Computed values

CaCu2O2 (I41/amd) / r2SCAN+rVV10 / elastic shear modulus: 33 GPa / E-modulus: 89 GPa
Mn3P2O8 (P2_1/c, #14) / r2SCAN+U / elastic shear modulus: 36 GPa / E-modulus: 96 GPa
RaSbO2Br (Cmcm, #63) / r2SCAN+rVV10 / elastic shear modulus: 19 GPa / E-modulus: 49 GPa
ZrMn6Ga2Sn4 intermetallic (P6/mmm, #191) / r2SCAN / elastic shear modulus: 59 GPa / E-modulus: 144 GPa
2H-CuAlO2 (P63/mmc) / r2SCAN+U / elastic shear modulus: 83 GPa / E-modulus: 218 GPa
Lu5Pt4 intermetallic (Pnma, #62) / r2SCAN / elastic shear modulus: 24 GPa / E-modulus: 68 GPa
La3Co2Ga3 intermetallic (C2/m, #12) / r2SCAN / elastic shear modulus: 32 GPa / E-modulus: 82 GPa
LaNiGa intermetallic (P2_1/c, #14) / r2SCAN / elastic shear modulus: 25 GPa / E-modulus: 66 GPa
hafnium zirconium carbide (HfZrC) (Imma, #74) / r2SCAN / elastic shear modulus: 76 GPa / E-modulus: 194 GPa
CsAg2Cl3 (Immm) / r2SCAN+rVV10 / elastic shear modulus: 9 GPa / E-modulus: 23 GPa
yttrium aluminum germanide (YAl3Ge3) (R-3, #148) / r2SCAN / elastic shear modulus: 45 GPa / E-modulus: 109 GPa
ZnGeAsP (I2_12_12_1, #24) / r2SCAN+rVV10 / elastic shear modulus: 49 GPa / E-modulus: 123 GPa
Sc2TeSe2 (C2/m, #12) / r2SCAN / elastic shear modulus: 32 GPa / E-modulus: 78 GPa
cerium manganese tin oxide (CeMn2SnO6) (R3, #146) / r2SCAN+U / elastic shear modulus: 59 GPa / E-modulus: 157 GPa
BaBS3 (P1, #1) / r2SCAN+rVV10 / elastic shear modulus: 13 GPa / E-modulus: 34 GPa
CoAsS (Pmn2_1, #31) / r2SCAN / elastic shear modulus: 110 GPa / E-modulus: 262 GPa